1. wurtzite BeO, H–B complex (H(i)–B(Be)): hybrid DFT (HSE06) μ_spin(q = +2) 0 μ_B, μ_spin(q = 0) 0 μ_B, μ_spin(q = -2) 0 μ_B
2. InGaZnO4 (indium gallium zinc oxide) [P2/m, No. 10], W–Sn complex (WIn–SnGa), ordered alloy phase: hybrid DFT (HSE06) (remark: Sn_Ga–W_In(+4) can rearrange into a lower defect; Sn_Ga–W_In(+4) may not be converged; W_In(+3) may not be converged) binding energy (> 0 is attractive) for Fermi energy at the valence band edge -0.76 eV, binding energy (> 0 is attractive) for Fermi energy at mid-gap -0.76 eV
3. (0001) C14 Mg2Y surface [P63/mmc, No. 194], outermost layer half a plane of Y, subsurface 3 Mg: DFT (r2SCAN) WF 3.0 eV
4. Sr6CaHfB6O18 [R-3, No. 148], La incorporated on the Sr sublattice (LaSr), under the most favorable growth conditions for the defect: r2SCAN with HSE06 band edges (remark: further charges may be stable) defect formation energy ΔH_D,q (q = +1, E_F = E_V) -3.58 eV